Computed values

Compound & Space group & System & Theory & Remark & Result \\
\hline
Na2LiPSe4 & I-4 & (100) surface, 7.1 Å film & HSE & - & avg. NN distance r_NN 2.429 Å; extent of the slab's atomic coordinates along the surface normal 6.119 Å; shortest interatomic contact 2.173 Å \\
CrB-type ScSi(100) slab & - & thickness t = 9.9 Å & r²SCAN & - & avg. NN distance r_NN 2.573 Å; extent of the slab's atomic coordinates along the surface normal 8.071 Å; shortest interatomic contact 2.346 Å \\
Ba5Sr2 & R-3m & (11-20) surface, 3.4 Å film & r²SCAN & - & avg. NN distance r_NN 4.256 Å; extent of the slab's atomic coordinates along the surface normal 0.000 Å; shortest interatomic contact 4.202 Å \\
Al5P3As2(100) slab & C2 & thickness t = 8.8 Å & r²SCAN & - & avg. NN distance r_NN 2.368 Å; extent of the slab's atomic coordinates along the surface normal 8.205 Å; shortest interatomic contact 2.328 Å \\
Ti2Pt3Zn(100) slab & C2/m & thickness t = 4.1 Å & r²SCAN & - & avg. NN distance r_NN 2.523 Å; extent of the slab's atomic coordinates along the surface normal 2.638 Å; shortest interatomic contact 2.454 Å \\
Ni6SnTe2 & I4mm & (100) surface, 3.7 Å film & r²SCAN & - & avg. NN distance r_NN 2.423 Å; extent of the slab's atomic coordinates along the surface normal 3.284 Å; shortest interatomic contact 2.299 Å \\
Fe2RhAu & - & film, in (100) orientation,, ~8 Å slab cut parallel to {110} of the tetragonal parent structure, with Ni occupying the outermost Au sites & GGA-PBEsol & - & avg. NN distance r_NN 2.493 Å; z_max − z_min of the atomic positions 5.622 Å; shortest interatomic distance between a substituted site and the remainder of the film 2.444 Å \\
fcc Co(111) slab & - & thickness t = 14.0 Å & GGA-PBEsol & - & avg. NN distance r_NN 2.417 Å; extent of the slab's atomic coordinates along the surface normal 11.91 Å; shortest interatomic contact 2.399 Å \\
LiSrP(11-20) slab & P-6m2 & thickness t = 8.5 Å & r²SCAN & - & avg. NN distance r_NN 2.582 Å; extent of the slab's atomic coordinates along the surface normal 6.465 Å; shortest interatomic contact 2.313 Å \\
DyFe4Si2(100) slab & P4_2/mnm & thickness t = 7.0 Å & GGA-PBEsol & - & avg. NN distance r_NN 2.351 Å; extent of the slab's atomic coordinates along the surface normal 6.701 Å; shortest interatomic contact 2.231 Å \\
CaIrNiP2(100) slab & I-4m2 & thickness t = 5.9 Å & r²SCAN & - & avg. NN distance r_NN 2.387 Å; extent of the slab's atomic coordinates along the surface normal 4.330 Å; shortest interatomic contact 2.236 Å \\
Ba4SrAu5(110) slab & P4/mmm & thickness t = 5.5 Å & r²SCAN & - & avg. NN distance r_NN 3.161 Å; extent of the slab's atomic coordinates along the surface normal 3.044 Å; shortest interatomic contact 3.057 Å \\
Cd2HgTe3(010) slab & Cmc2_1 & thickness t = 11.9 Å & HSE & - & avg. NN distance r_NN 2.788 Å; extent of the slab's atomic coordinates along the surface normal 9.888 Å; shortest interatomic contact 2.700 Å \\
Lu2Zr2O7 & C2/m & (110) surface, 5.4 Å film & HSE & - & avg. NN distance r_NN 1.994 Å; extent of the slab's atomic coordinates along the surface normal 4.463 Å; shortest interatomic contact 1.941 Å \\
MgZn3Se3Te & R3m & (11-20) surface, 10.3 Å film & HSE & - & avg. NN distance r_NN 2.467 Å; extent of the slab's atomic coordinates along the surface normal 9.154 Å; shortest interatomic contact 2.391 Å \\
phi-AgIn2 & I4/mcm & (100) surface, 6.8 Å film & r²SCAN & - & avg. NN distance r_NN 2.892 Å; extent of the slab's atomic coordinates along the surface normal 5.574 Å; shortest interatomic contact 2.829 Å \\
V2Sn2S5Se3 & Cm & nanosheet, 1L & r2SCAN+D3(BJ) & - & avg. NN distance r_NN 2.454 Å; z_max − z_min of the atomic positions 2.970 Å; a-axis lattice constant 3.506 Å; cell length b 12.71 Å \\
FeF2(110) slab & C2/m & thickness t = 3.7 Å & GGA-PBEsol & not the ground state & avg. NN distance r_NN 1.883 Å; extent of the slab's atomic coordinates along the surface normal 3.321 Å; shortest interatomic contact 1.867 Å \\
MgGa(110) slab & Cmcm & thickness t = 11.0 Å & r²SCAN & - & avg. NN distance r_NN 2.610 Å; extent of the slab's atomic coordinates along the surface normal 9.073 Å; shortest interatomic contact 2.483 Å \\
Sr2Ca2Zn3(0001) slab & R-3m & thickness t = 8.8 Å & r²SCAN & - & avg. NN distance r_NN 3.148 Å; extent of the slab's atomic coordinates along the surface normal 6.737 Å; shortest interatomic contact 3.051 Å \\
HfAu5(100) slab & C2/m & thickness t = 17.6 Å & r²SCAN & - & avg. NN distance r_NN 2.844 Å; extent of the slab's atomic coordinates along the surface normal 16.19 Å; shortest interatomic contact 2.797 Å \\
SrCaAuAg & F-43m & (110) surface, 10.5 Å film & GGA-PBEsol & - & avg. NN distance r_NN 3.000 Å; extent of the slab's atomic coordinates along the surface normal 8.710 Å; shortest interatomic contact 2.957 Å \\
SnS & Cmc2_1 & nanosheet, thickness of 5 layers & r2SCAN+rVV10 & - & avg. NN distance r_NN 2.599 Å; z_max − z_min of the atomic positions 25.89 Å; mean interlayer distance 5.736 Å \\
Nb4AlC2As(11-20) slab & P-6m2 & thickness t = 4.8 Å & r²SCAN & - & avg. NN distance r_NN 2.257 Å; extent of the slab's atomic coordinates along the surface normal 3.991 Å; shortest interatomic contact 2.074 Å \\
Sc2CoGa(110) slab & Fm-3m & thickness t = 9.0 Å & GGA-PBEsol & not the ground state & avg. NN distance r_NN 2.539 Å; extent of the slab's atomic coordinates along the surface normal 7.160 Å; shortest interatomic contact 2.448 Å \\
AgZn2GaS4 & - & film, in (100) orientation,, ~11 Å slab cut parallel to {110} of the tetragonal parent structure, with O occupying the outermost S sites & GGA-PBEsol & - & avg. NN distance r_NN 2.140 Å; z_max − z_min of the atomic positions 10.05 Å; shortest interatomic distance between a substituted site and the remainder of the film 1.782 Å \\
W2SeTe3 & Cm & nanosheet, thickness of 4 layers & r2SCAN+rVV10 & - & avg. NN distance r_NN 2.628 Å; z_max − z_min of the atomic positions 24.77 Å; mean interlayer distance 7.031 Å \\
MgZn2O3(110) slab & C222_1 & thickness t = 8.6 Å & HSE & - & avg. NN distance r_NN 1.930 Å; extent of the slab's atomic coordinates along the surface normal 7.720 Å; shortest interatomic contact 1.883 Å \\
Co8N & Fm-3m & (111) surface, 16.4 Å film & GGA-PBEsol & - & avg. NN distance r_NN 1.977 Å; extent of the slab's atomic coordinates along the surface normal 14.30 Å; shortest interatomic contact 1.812 Å \\
TiCoNiZn(110) slab & F-43m & thickness t = 10.2 Å & r²SCAN & - & avg. NN distance r_NN 2.432 Å; extent of the slab's atomic coordinates along the surface normal 8.502 Å; shortest interatomic contact 2.328 Å \\
Sc2SbS(001) slab & Pnma & thickness t = 13.1 Å & r²SCAN & - & avg. NN distance r_NN 2.577 Å; extent of the slab's atomic coordinates along the surface normal 12.20 Å; shortest interatomic contact 2.371 Å \\
Ba2PtAl(11-20) slab & R3m & thickness t = 4.4 Å & r²SCAN & - & avg. NN distance r_NN 2.777 Å; extent of the slab's atomic coordinates along the surface normal 3.014 Å; shortest interatomic contact 2.445 Å \\